amorphous In-Ga oxide (In:Ga = 1:5), Ga atom (bonded to 5 O; 3.77 Å from the defect) at an O vacancy holding two H (charge +2; as one H on metal and a hydroxyl; the missing O was bonded to 1 In and 2 Ga; nearest metals Ga at 1.8 Å, Ga at 1.9 Å, In at 2.3 Å, Ga at 3.1 Å and Ga at 3.3 Å); LAK on r²SCAN geometries (remark: such values missed their lab check; a learned potential made the glass); quadrupole interaction constant C_Q of the ⁷¹Ga nucleus: -12.2 MHz
Mo in Im-3m, Al-S pair (Al on Mo's site and S on Mo's site), 108-site supercell; DFT (r2SCAN); Al–S interatomic distance (most energetically favourable geometry identified): 5.11 Å
amorphous 3:1:1 indium-gallium-zinc oxide, Zn atom (bonded to 3 O; to 4 O without the defect; 1.61 Å from the defect) at an O vacancy (charge 0; the missing O was bonded to 2 In and 2 Zn; nearest metals Zn at 1.6 Å, Zn at 1.8 Å, In at 1.8 Å, In at 2.5 Å and Zn at 3.7 Å); DFT (r2SCAN) (remark: such values missed their lab check; a learned potential made the glass); zinc-67 quadrupolar coupling C_Q: -7.1 MHz; electric field gradient asymmetry parameter: 0.84
initially bare ZrN(100), after adsorbing 1.2 S per nm², 0.84 nm² cell; r²SCAN+rVV10; work function: 3.69 eV; work function change upon surface modification: 1.40 eV
3C-carborundum in F-43m, No. 216, substitutional Fe on the Si site, total spin moment of 2 μB in the +2 charge state and 1 μB in the +1 charge state; DFT (r2SCAN) (remark: the spin is unsure; one charge would lose its carrier to a band; such energies were too low in their lab check); vertical photoluminescence energy for electron capture at charge +2: 1.58 eV; E_abs for hole photoemission to the valence band from q = +2 (vertical): 0.14 eV
glassy La2Si2O7, reaction Si-O + HF → Si-F + H-O of one molecule with one Si-O bond, at one 1.64 Å bond picked for a low product, with the attacked Si bonded to 4 O, and the leaving O to 1 Si and 2 La at angles of 96° and 108° to the bond, at the transition state; r²SCAN+rVV10 (remark: a learned potential made the glass; other bonds change too; the highest of 2 saddles; a higher saddle may lie on the way); Si–O distance (attacked atom to leaving atom): 1.78 Å; distance between the attacked Si and the F of the molecule: 2.01 Å; interatomic distance between the reacting molecule's F and the migrating H: 2.08 Å; d(O_leaving–H_transferred): 0.99 Å
indium zinc oxide (amorphous, 1 In per 3 Zn), O atom (bonded to 4 Zn; 3.28 Å from the defect) at an O vacancy holding two H (charge +2; as one H on metal and a hydroxyl; the missing O was bonded to 1 In and 3 Zn; nearest metals In at 1.9 Å, Zn at 2.2 Å, Zn at 2.2 Å, Zn at 2.3 Å and In at 3.3 Å); DFT (r2SCAN) (remark: such values missed their lab check; a learned potential made the glass); C_Q(¹⁷O): 1.32 MHz; electric field gradient asymmetry parameter: 0.73
h-boron nitride, pair made of a B-on-N antisite defect and a B-on-N antisite defect, experimental lattice constants, q = 0; DFT (r2SCAN) (remark: such values missed their lab check, which had only other elements); B 1s binding-energy shift from the defect-free crystal in the initial-state approximation (average of 2 atoms 0.9 Å from the defect center): -2.19 eV; B 1s binding energy shift relative to defect-free bulk in the initial-state approximation (single atom 1.3 Å from the defect centre): -0.80 eV; B 1s binding-energy shift from the defect-free crystal in the initial-state approximation (average of 2 atoms 2.0 Å from the defect center): -1.07 eV; B 1s binding-energy shift from the defect-free crystal in the initial-state approximation (average of 2 atoms 2.5 Å from the defect center): 0.41 eV; B 1s binding energy shift relative to defect-free bulk in the initial-state approximation (single atom 3.7 Å from the defect centre): -0.66 eV; B 1s binding energy shift relative to defect-free bulk in the initial-state approximation (single atom 3.9 Å from the defect centre): 0.31 eV
bare GaN(10-10), ordered monolayer of the carboxylic acid C12H25NO2 (R-COOH → RCOO* + H*, R = 11-aminoundecyl, H* on a surface anion), 4.06 molecules per nm², 2 per cell; optB88-vdW on rev-vdW-DF2 geometries (remark: not checked against measurements); average reaction energy per adsorbate (uncoated surface and gas as reference, negative = favourable): -4.51 eV
the reaction WF6* → WF5* + F* on Si-terminated tetragonal WSi2(112) precovered with 14.5 Si per nm², 1.24 nm² cell; harmonic transition-state theory on RPBE//rev-vdW-DF2 (remark: an adsorbed state may be short-lived; the search may have missed a lower arrangement of the layer; the saddle is mainly another motion than the bond's breaking; may be too fast, as any rise to the separated fragments isn't counted); log10 kf(200 °C) in s⁻¹: 8.9; log10 kf(300 °C) in s⁻¹: 9.4; log10 kf(400 °C) in s⁻¹: 9.8
bare Ta(110), surface Ta atom (bonded to 10 Ta, and to 2 C of the adsorbate; 0.1 Å above the adsorbate-free surface's top heavy atom; one of 3 alike) beside the adsorbed product of the step RuCp2 → Ru(C5H5)* + C5H5*, coverage 0.81 per nm²; RPBE ΔSCF on r²SCAN+rVV10 geometries (remark: its lab check passed, but had no case like this; the product may have lower forms); Ta 4f7/2 binding energy (referenced to the Fermi level, calibrated to one measured line): 22.18 eV; tantalum 4f7/2 core-electron binding energy shift (ΔCEBE) from the same level in the substrate: 0.61 eV
gas-phase formation of Ti(CH3S)F3 and HF from TiF4 and CH3SH by protonolysis; ωB97M-V//ωB97X-D3(BJ) (remark: this method missed its lab check on transition metals' reaction enthalpies); reaction enthalpy ΔHr (298 K): 84.2 kJ mol⁻¹; ΔG_rxn (100 °C, 1 bar): 83.4 kJ mol⁻¹; ΔG_rxn (200 °C, 1 bar): 83.7 kJ mol⁻¹; ΔG_rxn (300 °C, 1 bar): 84.0 kJ mol⁻¹; ΔG_rxn (400 °C, 1 bar): 84.3 kJ mol⁻¹